Computed values

Q: What does MACE-MPA-0 (machine-learned potential) give for Sc$_{3}$Te$_{2}$S$_{2}$ (No. 12)?
A: The lowest optical phonon frequency at Γ (imaginary shown as negative) is 68.17 cm^-1.

Q: What does PBEsol give for TaV$_{4}$W$_{5}$ (No. 123)?
A: The lowest optical phonon frequency at Γ (imaginary shown as negative) is 42.00 cm^-1.

Task: estimate the rev-vdW-DF2 result for YPt$_{3}$Ge (No. 99).
Answer: lowest optical phonon frequency at Γ (imaginary shown as negative) 83.37 cm^-1

Task: estimate the SevenNet-l3i5 (machine-learned potential) result for ReCr$_{5}$ (No. 65).
Answer: lowest optical phonon frequency at Γ (imaginary shown as negative) 105.5 cm^-1

Q: What does PET-MAD-S 1.6 (machine-learned potential) give for Mg2Sc6N (Fm-3m)?
A: The lowest optical phonon frequency at Γ (imaginary shown as negative) is 124.1 cm^-1.

Q: What does LDA give for Fe2Ga3 (P-3m1)?
A: The lowest optical phonon frequency at Γ (imaginary shown as negative) is 98.90 cm^-1.

Q: What does rVV10 give for Cr$_{2}$Br$_{7}$Cl (No. 8)?
A: The lowest optical phonon frequency at Γ (imaginary shown as negative) is 28.09 cm^-1.

Task: estimate the r2SCAN result for K2BiSbO4 (C2).
Answer: lowest optical phonon frequency at Γ (imaginary shown as negative) 64.44 cm^-1, direction-averaged optical dielectric constant 3.771 and n$_{avg}$ (long-wavelength limit, mean over directions) 1.942

Task: estimate the PET-OMat-S (machine-learned potential) result for Hf$_{3}$NbN (No. 221).
Answer: lowest optical phonon frequency at Γ (imaginary shown as negative) 116.8 cm^-1

Task: estimate the MACE-MPA-0 (machine-learned potential) result for Sr$_{3}$Pb$_{2}$O$_{7}$ (No. 139).
Answer: lowest optical phonon frequency at Γ (imaginary shown as negative) -85.53 cm^-1

Q: What does r2SCAN give for MoCo$_{5}$Si$_{4}$ (No. 123) (remark: doubtful)?
A: The lowest optical phonon frequency at Γ (imaginary shown as negative) is 75.90 cm^-1.

Q: What does PET-OMat-S (machine-learned potential) give for HfCr2In (P4/mmm) (remark: not the ground state)?
A: The lowest optical phonon frequency at Γ (imaginary shown as negative) is 112.9 cm^-1.

Q: What does PBEsol give for CuBiO$_{2}$ (No. 11) (biaxial ε$_{∥}$ = -0.75%, (001) plane)?
A: The lowest optical phonon frequency at Γ (imaginary shown as negative) is 66.93 cm^-1.

Task: estimate the PET-OMAD-S (machine-learned potential) result for SrSc$_{4}$Ga$_{5}$ (No. 123).
Answer: lowest optical phonon frequency at Γ (imaginary shown as negative) 61.08 cm^-1

Task: estimate the N12 result for Zr$_{2}$MoAg (No. 123).
Answer: lowest optical phonon frequency at Γ (imaginary shown as negative) 83.65 cm^-1

Task: estimate the PBEsol result for B6As (R-3m) (+1.5% shear strain between [0001] and [11-20]).
Answer: lowest optical phonon frequency at Γ (imaginary shown as negative) 222.9 cm^-1, direction-averaged optical dielectric constant 7.755 and n$_{avg}$ (long-wavelength limit, mean over directions) 2.785

Task: estimate the SevenNet-0 (machine-learned potential) result for RuAl$_{2}$B$_{2}$ (No. 127).
Answer: lowest optical phonon frequency at Γ (imaginary shown as negative) 150.3 cm^-1

Q: What does PBEsol give for Hf$_{4}$WMn$_{5}$ (No. 123)?
A: The lowest optical phonon frequency at Γ (imaginary shown as negative) is 45.46 cm^-1.

Q: What does SevenNet-l3i5 (machine-learned potential) give for Fe$_{3}$Co$_{3}$Ni$_{2}$ (No. 69)?
A: The lowest optical phonon frequency at Γ (imaginary shown as negative) is 79.80 cm^-1.

Task: estimate the PBEsol result for MnCo$_{2}$Ga$_{3}$ (No. 123).
Answer: lowest optical phonon frequency at Γ (imaginary shown as negative) 115.9 cm^-1

Q: What does PET-OMat-S (machine-learned potential) give for CdBi$_{2}$O$_{6}$ (No. 162)?
A: The lowest optical phonon frequency at Γ (imaginary shown as negative) is 67.03 cm^-1.

Task: estimate the rVV10 result for TaWMo2S8 (P3m1).
Answer: lowest optical phonon frequency at Γ (imaginary shown as negative) 16.67 cm^-1

Q: What does PET-MAD-S 1.6 (machine-learned potential) give for Mg$_{3}$Y$_{4}$Ag (No. 123)?
A: The lowest optical phonon frequency at Γ (imaginary shown as negative) is 59.39 cm^-1.

Task: estimate the PET-MAD-S 1.6 (machine-learned potential) result for Mg$_{7}$Bi$_{2}$ (No. 162).
Answer: lowest optical phonon frequency at Γ (imaginary shown as negative) 44.53 cm^-1

Task: estimate the PBEsol result for TaW2Cu (Fm-3m).
Answer: lowest optical phonon frequency at Γ (imaginary shown as negative) 87.28 cm^-1

Q: What does PET-OMat-S (machine-learned potential) give for V$_{2}$Fe$_{3}$Ni$_{3}$ (No. 47)?
A: The lowest optical phonon frequency at Γ (imaginary shown as negative) is 162.4 cm^-1.

Task: estimate the PET-OMat-S (machine-learned potential) result for SrMg3SnN4 (Cm).
Answer: lowest optical phonon frequency at Γ (imaginary shown as negative) 50.31 cm^-1

Q: What does PBEsol give for TiIr$_{4}$Ge$_{3}$ (No. 139)?
A: The lowest optical phonon frequency at Γ (imaginary shown as negative) is -90.52 cm^-1.

Task: estimate the SevenNet-l3i5 (machine-learned potential) result for IrGe (C2/m).
Answer: lowest optical phonon frequency at Γ (imaginary shown as negative) 55.50 cm^-1

Task: estimate the MACE-MPA-0 (machine-learned potential) result for IrZn$_{2}$Ge (No. 194).
Answer: lowest optical phonon frequency at Γ (imaginary shown as negative) 57.93 cm^-1

Q: What does GFN1-xTB (tight binding) give for Rh$_{7}$Au (No. 225)?
A: The lowest optical phonon frequency at Γ (imaginary shown as negative) is 107.0 cm^-1.

Q: What does MACE-MPA-0+D3(BJ) (machine-learned potential) give for S2As2O9 (P21/c) (at 1 GPa)?
A: The lowest optical phonon frequency at Γ (imaginary shown as negative) is 33.71 cm^-1.